the third intermediate in the aqueous cleavage of the Si-As bond of SiH2(OH)-AsH2 (a cluster model of arsenic-doped silicon) by HF with H3O⁺ (3 further explicit waters, etchant at 1 mol/L, its parts already together, associative path; at this point: adduct) was studied in B3LYP-D4/C-PCM, where its internuclear distance of the scissile Si–As bond to the leaving group equals 2.496 Å, its length of the new Si-F bond equals 1.734 Å and its entering group–reaction centre–leaving group bond angle equals 82 deg.
ZnSe (space group F-43m) doped with As to 1.4×10²¹ cm⁻³ (6.25% substitution of Se) (periodic dopants in the neutral charge state, lattice vectors of the r2SCAN-relaxed undoped host, spin-orbit effects omitted) was studied in LAK on r²SCAN geometries (remark: the same calculation in HSE06 missed its lab check), where its blue shift of the absorption edge equals 0.185 eV.
Within binary-encounter-Bethe (BEB) theory on G0W0 levels//ωB97X-D3(BJ), gaseous TiF4(OH2) (name: aquatetrafluorotitanium) (remark: not checked against measurements) is found to have a total electron impact ionisation cross-section at 200 eV of 9.45 Å², a total electron impact ionisation cross-section at 500 eV of 6.26 Å² and a total electron impact ionisation cross-section at 1000 eV of 3.99 Å².
An H atom (neighbours Zn at 1.57 Å (which has 3 O), Zn at 1.84 Å (4 O); nearest O at 2.30 and 2.60 Å) at interstitial H (charge -1; as H on metal; nearest metals Zn at 1.6 Å, Zn at 1.8 Å, Zn at 2.6 Å, Ga at 2.9 Å and Ga at 3.4 Å) in amorphous In-Ga-Zn oxide (In:Ga:Zn = 1:3:6) was studied in LAK on r²SCAN geometries (remark: such values missed their lab check, which had only other elements; a learned potential made the glass; usually not the lowest form at this charge; includes a lasting rearrangement of the glass), where its C_Q(²H) equals 0.059 MHz and its η (EFG) equals 0.58.
Within r²SCAN on HSE06 geometries, an osmium substitutional on titanium in tetragonal strontium titanate (#140) (charge +3, spin 1/2, about C1 symmetry, nucleus: O with 1 Os at 1.89 Å, 1 Ti at 2.12 Å and 2 Sr at 2.76 to 2.82 Å, 1.89 Å from the atom with the most spin, mean of 2 alike) (remark: some of the distortion may be the host's own) is found to have a C$_{Q}$(¹⁷O) of -3.23 MHz and an integrated spin magnetization in the atom's Voronoi volume of 0.099 electrons.
A surface Ta atom (bonded to 5 N, and to N of the adsorbate; 0.6 Å below the adsorbate-free surface's top heavy atom; one of 3 alike) beside reacted Sn(NMe2)4 (split into C6H18N3Sn (on Ta) and C2H6N (on Ta)) on bare, distorted (100) surface of cubic TaN (adsorbate coverage of 0.65 per nm²) was studied in PBEsol ΔSCF on r²SCAN+rVV10 geometries (remark: its lab check passed, but had no case like this; the thin slab distorts; the surface is metastable, as it has a lower form; the slab is probably too thin, so it may be 0.4 eV off; other products may be lower), where its Ta 4f7/2 chemical shift referenced to the substrate's own Ta 4f7/2 line equals -0.07 eV.
Ni substituting for Al at the Σ5 (310)[001] symmetric tilt grain boundary in θ-CuAl2 (2.2 solute atoms per nm²) was studied in PBEsol + Landauer transport (remark: the same calculation in r2SCAN missed its lab check on pure metals' clean boundaries; may include another fault beside the boundary; may not be converged), where its segregation-induced change in GB specific resistance equals 0.115 fΩ m², its RA equals 0.562 fΩ m², its mean electron reflection probability equals 34.9 % and its area-normalized Landauer conductance equals 0.6218 ×10¹⁵ S/m².
Within r²SCAN ΔSCF on r²SCAN+rVV10 geometries, a C atom (bonded to 2 H, O and C; one of 4 alike) of intact adsorbed Zr(OEt)4 on α-cristobalite SiO2(101) with 4.9 single silanols per nm² (coverage 0.61 per nm²) (remark: not checked against measurements) is found to have a core-level C 1s binding-energy shift (relative to C bonded to 2 H, O and C in gaseous Zr(OEt)4) of -0.01 eV, an initial-state part of the C 1s shift (relative to C bonded to 2 H, O and C in gaseous Zr(OEt)4) of 0.47 eV and a final-state (screening) part of the C 1s shift (relative to C bonded to 2 H, O and C in gaseous Zr(OEt)4) of -0.48 eV.
Interstitial C in Al8SbAs7 (F-43m) (an ordered alloy) was studied in DD-RSH-CAM, where its d$_{min}$(C–As), q = +1 equals 1.83 Å, its d$_{min}$(C–As), q = 0 equals 1.85 Å, its d$_{min}$(C–As), q = -1 equals 1.93 Å and its d$_{min}$(C–Al), q = -2 equals 1.92 Å.
Within HSE, Al on Zr's site next to a vacancy of O in monoclinic ZrO2 (P21/c) (charge 0, spin 1/2, on the O site with 3 Zr at a mean 2.09 Å, about C1 symmetry, nucleus: O with 4 Zr at 2.16 to 2.28 Å, 2.23 Å from the atom with the most spin) is found to have a smallest-magnitude principal value of the ¹⁷O hyperfine tensor of -5.22 MHz, an oxygen-17 hyperfine interaction tensor eigenvalue with the middle absolute value of -5.33 MHz, a largest-magnitude principal value of the ¹⁷O hyperfine tensor of -9.48 MHz and a core spin-polarisation contribution to A$_{iso}$(¹⁷O) of 0.79 MHz.
HfO$_{2}$:Ho (18.8 cat%) in the monoclinic P21/c phase with compensating V_O on 4.69% of sites (0 GPa, Hf$_{26}$Ho$_{6}$O$_{61}$ quasirandom supercell, single configuration) was studied in HSE (remark: not checked against measurements), where its short lattice constant of the pseudocubic cell equals 5.199 Å, its second-longest pseudocubic lattice parameter equals 5.208 Å and its length of the longest pseudocubic cell edge equals 5.340 Å.
one Zr atom on a free-standing 1H-MoSe$_{2}$ sheet with an isolated Mo vacancy was studied in HSE06+rVV10 on r²SCAN+rVV10 geometries (remark: not checked against measurements; leaving the opening costs more), where its through-plane migration barrier across the sheet from the deepest site equals 6.87 eV.
A tin substitutional on hafnium adjacent to a carbon substitutional on oxygen in monoclinic hafnium oxide (#14) (4-fold Hf-coordinated O site, mean distance 2.20 Å, total magnetic moment 1 μB for q = -1 and 0 μB for q = -2) was studied in r²SCAN (remark: one charge is never the lowest (negative U); such values missed their lab check), where its emission FWHM at 0 K for electron capture in charge state -1 equals 0.49 eV.
Within LAK on r²SCAN geometries, cubic SrTiO$_{3}$ (Pm-3m) containing 6.2×10²⁰ cm⁻³ substitutional Y on Sr sites (3.7% site fraction) (periodic dopants in the neutral charge state, lattice vectors of the r2SCAN-relaxed undoped host, spin-orbit effects omitted) (remark: not checked against measurements; forms that distort the whole host were lower) is found to have a root-mean-square matrix element for electron scattering by dopants, multiplied by the cell volume, at wavevector transfer 0.54 Å⁻¹ and 0.04 eV from the band edge of 2 eV Å³.
The etch step (*Si)SiI3 + I2(g) → *SiI + SiI4(g) (I2 breaking the last Si-Si back bond; once the site has reacted with 2 HI) on H-Si(111) surface with each top Si atom singly terminated (periodic slab with a lateral area of 1.15 nm²) was studied in r²SCAN+rVV10 (remark: this method missed its lab check on barriers; a higher saddle may lie on the way; a lower path may exist; other bonds change too; the etchant has already bound at the start; the saddle may be that of another motion), where its barrier height referenced to an intermediate equals 1.62 eV and its energy of the transition state with respect to the infinitely separated reactants equals 0.68 eV.
One N2 molecule in InGaZnO$_{4}$ in the amorphous state (at one cell's bottleneck, in a ring of 4 In, 2 Zn and 6 O atoms, centred 1.84 Å from the nearest atom of the undisturbed glass, closest contact N to Zn 2.06 Å) was studied in rev-vdW-DF2 on r²SCAN+rVV10 geometries (remark: not checked against measurements; a learned potential made the glass; bonds of the glass change; a lower path may be missing), where its permeation barrier (highest point on the lowest-barrier path through the glass, relative to the free gas) equals 3.98 eV and its E$_{TS}$ − E$_{min}$ for diffusion (TS: highest point of the easiest path through the glass, min: lowest-energy site) equals 2.69 eV.
A titanium substitutional on silicon in beta-silicon nitride (charge state q = 0) was studied in HSE06 (partly with r²SCAN force constants) + T-matrix (remark: not checked against measurements; this method makes the pure crystal's conductivity far too high), where its lowest frequency of resonant phonon scattering, identified from phase shifts, sharp or broad equals 6.6 THz.
An O atom (bonded to 3 In; to 3 In and 1 Zn without the defect; 2.60 Å from the defect) at an O vacancy holding one H (charge -1; as H on metal; the missing O was bonded to 1 In and 2 Zn; nearest metals Zn at 1.8 Å, In at 2.4 Å, Zn at 2.4 Å, In at 3.4 Å and Zn at 3.7 Å) in a-InZnO (In:Zn = 1:1) was studied in r²SCAN (remark: not checked against measurements; a learned potential made the glass; it may ionize in a larger cell; metals trap two of the electrons, and in HSE06 such forms are almost never as stable as charge +1; without the cell's charged background, about 0.2 eV higher per unit of positive charge; with the core hole its sign may differ), where its O 1s BE shift (initial state only) vs. mean O BE of the defect-free film equals -0.05 eV and its O 1s binding energy shift in the initial-state approximation, relative to the same atom without the defect equals -0.11 eV.
Within PBEsol on HSE06 geometries, N on O's site next to N on O's site in theta-Al2O3 (C2/m) (charge +1, spin 1/2, on the O site with 3 Al at a mean 1.79 Å and the O site with 3 Al at a mean 1.79 Å, about C2h symmetry, nucleus: O with 3 Al at 1.76 to 1.88 Å, 2.96 Å from the atom with the most spin, mean of 4 alike) (remark: this charge is never the stable one) is found to have an isotropic hyperfine interaction with the oxygen-17 nucleus of -0.49 MHz, an axial component of the ¹⁷O hyperfine tensor, (A∥ − A$_{iso}$)/2 of -2.17 MHz, a C$_{Q}$(¹⁷O) of 2.45 MHz and an integrated spin magnetization in the atom's Voronoi volume of 0.013 electrons.
the reaction Si3H8* → SiH3SiHSiH3* + H* on Si-terminated CoSi2(111) precovered with 3.6 CO per nm² (1.12 nm² cell) was studied in harmonic transition-state theory on RPBE//rev-vdW-DF2 (remark: the reactant is unbound in this method, so this means little), where its 200 °C forward rate constant, log10(k/s⁻¹) equals 4.5, its 300 °C forward rate constant, log10(k/s⁻¹) equals 5.8 and its 400 °C forward rate constant, log10(k/s⁻¹) equals 6.8.
a 6-layer WSe$_{2}$ slab in AbA CaC AbA BcB CaC AbA registry (site order: bottom to top, uppercase = anion) was studied in optB86b-vdW (remark: not checked against measurements), where its lattice constant set equal to that of the freestanding monolayer equals 3.297 Å, its change in electrostatic potential from the bottom vacuum to the top vacuum equals -152.1 mV and its vertical electric polarisation P_2D (upwards taken as positive) equals -1.347 pC/m.
Mo(C$_{6}$H$_{6}$)$_{2}$ + O$_{2}$ + CH$_{3}$OH thermal ALD of Mo on an Mo(110) substrate, reactants dosed in the order listed (doses: 10 Pa for 2 s then 100 Pa for 10 s then 100 Pa for 10 s, with 5 s purges) was studied in a mean-field microkinetic model on RPBE//rev-vdW-DF2 (worse than guessing on published processes) (remark: this model missed its lab check; the model has no sink for the precursor's carbon, so any that stays limits growth; saturation is unsure, as dense layers rebuild the surface; unlimited, CVD-like growth from an endless supply of gas), where its net per-cycle Mo growth at 100 °C equals 3.1 atoms/nm².
Within HSE, N on O's site next to a vacancy of Ga in β-Ga2O3 (C2/m) (on the Ga site with 4 O neighbours at a mean 1.84 Å and the O site with 3 Ga neighbours at a mean 1.87 Å, net spin 0 μB at charge -2 and 1 μB at charge -3) (remark: one charge is never the lowest (negative U); a lower electronic state was found; the pair isn't bound at some charges; such values missed their lab check) is found to have a structural relaxation energy of the q = -2 state from the atomic positions of the q = -3 state of 2.18 eV.
Within PBEsol (partly with r²SCAN force constants) + T-matrix, an oxygen substitutional in cubic diamond (carbon) (defect charge of -2) (remark: not checked against measurements; from a small supercell, whose images affect the defect strongly) is found to have a lowest frequency of resonant phonon scattering, identified from phase shifts, sharp or broad of 7.8 THz.